O on the Ag(111)-supported Os monolayer with an interlayer of Pt | BEEF-vdW (Quantum ESPRESSO) | energy of adsorption of oxygen at 1/4 ML surface coverage: -3.92 eV | adsorption energy of oxygen on increasing the coverage from 1/4 to 1/2 ML: -2.82 eV | E_ads(O) from 1/2 to 1 ML: -1.82 eV | adsorbate-induced work function change at 1/4 ML: -0.17 eV | surface-normal vibrational wavenumber of O at 1/4 ML: 367 cm⁻¹
oxygen adsorbed on Ni(111) strained by +2% | HSE06 (VASP) | energy of adsorption of oxygen at 1/4 ML surface coverage: -2.14 eV | adsorption energy of oxygen on increasing the coverage from 1/4 to 1/2 ML: -0.929 eV | adsorbate-induced work function change at 1/4 ML: 1.32 eV
oxygen adsorbed on Pb(111) strained by +2% | the mean of r²SCAN and BEEF-vdW (remark: the structure didn't stay intact) | energy of adsorption of oxygen at 1/4 ML surface coverage: -1.41 eV | adsorption energy of oxygen on increasing the coverage from 1/4 to 1/2 ML: -1.48 eV | E_ads(O) from 1/2 to 1 ML: -1.51 eV | adsorbate-induced work function change at 1/4 ML: 0.21 eV | energy change ΔE for reversing the order of the top two layers beneath an oxygen adlayer: 0.00 eV/atom
O adsorbed on the Cu/Zn/Cu(111) sandwich structure | r²SCAN (VASP, free layers: 2, k points: 12, layers: 4) | energy of adsorption of oxygen at 1/4 ML surface coverage: -1.91 eV | adsorption energy of oxygen on increasing the coverage from 1/4 to 1/2 ML: -0.485 eV | E_ads(O) from 1/2 to 1 ML: 1.14 eV | adsorbate-induced work function change at 1/4 ML: 0.65 eV | surface-normal vibrational wavenumber of O at 1/4 ML: 481 cm⁻¹
O/Re(1 ML)/Ir/Cu(111) (ε = +3.8%) | r²SCAN (our DFT code) | energy of adsorption of oxygen at 1/4 ML surface coverage: -3.35 eV | adsorption energy of oxygen on increasing the coverage from 1/4 to 1/2 ML: -3.27 eV | E_ads(O) from 1/2 to 1 ML: -2.99 eV | surface-normal vibrational wavenumber of O at 1/4 ML: 570 cm⁻¹
oxygen adsorbed on Ru(0001) after dosing 8 L O2 at 400 K | PET-MAD (a learned potential) | adsorption energy E_ads of the final O adatoms: -2.78 eV | average adsorption energy per O atom: -3.30 eV
Ru(10-13) GB with C_i at site 1 | r²SCAN (VASP, on a learned potential's structure, coarse mesh, grain ang: 15, relaxed ang: 10) | segregation energy normalized by the number of defects: -1.07 eV
S hopping along Si⁴⁺-Se(for O)-Si⁴⁺ in amorphous SiO2, model A (across 31: Si-O-Si 142°) | r²SCAN (VASP, relaxed) | ΔEf referenced to the same atom in the Si crystal: -0.748 eV | E_final − E_initial for the jump: 0.0702 eV
Al hopping along Si²⁺-O-Si⁴⁺ at a Si(001)/SiO2 interface, model B (across 21: Si-O-Si 150°) | PET-MAD (a learned potential) | E_final − E_initial for the jump: 0.782 eV | migration barrier: 1.15 eV
S hop via O-Si⁴⁺-O (Si(001)/SiO2 interface, model B, around site 6, ∠Si-O-Si 128°/131°, strain ε = -1.5%) | PET-MAD (a learned potential) | E_final − E_initial for the jump: -0.763 eV | migration barrier: 0.5 eV
a Σ19(331) grain boundary in Rh with P for its tight atom | PET-MAD (a learned potential) | segregation energy normalized by the number of defects: -0.633 eV | excess free volume: 1.08 angstrom
Mo Σ3(112) GB with interstitial C (site 2) and substitutional S (small-volume site) in a 2× supercell | LDA (CP2K, on a learned potential's structure) | resistance-area product: 0.913 fΩ m²
In_Si defect with 2 Ge and 2 Si in its coordination shell at site 1 in plane 3 of the Si0.5Ge0.5/a-Ti0.50(Si,Ge)0.50 junction (wide sample 1) | a tunnelling model on r²SCAN (VASP, relaxed, force limit: 0.01, spin orbit: False) | log10(ρc [Ω·cm²]): -9.27
Sb for Si in plane 2 (site 4, with 2 Ti and 3 Si as neighbours) at a contact of amorphous Ti0.50Si0.50 on Si, sample 23 | a tunnelling model on r²SCAN (VASP, relaxed, force limit: 0.01) | log10(ρc [Ω·cm²]): -9.34
a Σ11(113) grain boundary in Ir with Cl in hole 1 | PET-MAD (a learned potential) | segregation energy normalized by the number of defects: -1.59 eV | excess free volume: 1.33 angstrom
Si/amorphous Co0.50Si0.50 interface (sample 2) with Sb in place of Si at site 3 of layer 1 (neighboring atoms: 4 Co and 2 Si) | PET-MAD (a learned potential, unrelaxed) | impurity segregation energy from the bulk: -0.579 eV
oxygen adsorbed on Fe(110) strained by +8% | PET-MAD (a learned potential) | energy of adsorption of oxygen at 1/4 ML surface coverage: -4.54 eV | adsorption energy of oxygen on increasing the coverage from 1/4 to 1/2 ML: -4.23 eV | E_ads(O) from 1/2 to 1 ML: -3.24 eV | surface-normal vibrational wavenumber of O at 1/4 ML: 409 cm⁻¹
S_Si on the film side of the a-Ti0.50(Si,Ge)0.50/Si0.5Ge0.5 contact (wide sample 3, site 7, neighbors: 7 Ti + 2 Ge + 1 Si) | HSE06 + spin-orbit coupling | impurity segregation energy from the bulk: -3.10 eV | change in electron barrier height (ΔΦB,n): -0.00316 eV
monolayer Pd/Au(111) surface with oxygen adsorbed from 1000 L of O2 at 350 K | the mean of r²SCAN and BEEF-vdW | adsorption energy E_ads of the final O adatoms: -1.25 eV | average adsorption energy per O atom: -1.33 eV
a-Ti0.50Ge0.50/Ge (contact sample 4, dopant: In_Ge, plane 1, site 3, NN: 4 Ge) | r²SCAN | volume increase due to the dopant: 6.89 Å³ | residual energy following removal of the dopant impurity: 0.00050 eV | magnitude of the residual volume change after removing the dopant: 0.10 Å³
Si0.5Ge0.5/amorphous Ti0.62(Si,Ge)0.38 interface (sample 3) with As in place of Si at site 1 of layer 2 (neighboring atoms: 1 Ge and 3 Si) | PET-MAD (a learned potential, unrelaxed) | impurity segregation energy from the bulk: -0.512 eV
As substituting for Si in plane 4 (site 6, 4 Si neighbors) at the a-Ti0.50Si0.50/Si interface, wide sample 6 | r²SCAN (VASP, relaxed) | impurity segregation energy from the bulk: -0.415 eV | change in electron barrier height (ΔΦB,n): -0.384 eV | volume increase due to the dopant: 1.18 Å³
a (11-22) grain boundary in Ru with O in hole 2 and C in hole 3 | LDA (SIESTA, on a learned potential's structure, single-ζ) | resistance-area product: 0.6832 fΩ m²
boron in place of silicon on the film side of the interface between amorphous Ti0.33(Si,Ge)0.67 and the underlying Si0.5Ge0.5 (site 10, surrounded by 6 Ti and 3 Si, sample 2) | r²SCAN (VASP, relaxed) | impurity segregation energy from the bulk: -0.255 eV | change in electron barrier height (ΔΦB,n): 0.0337 eV | volume increase due to the dopant: -2.65 Å³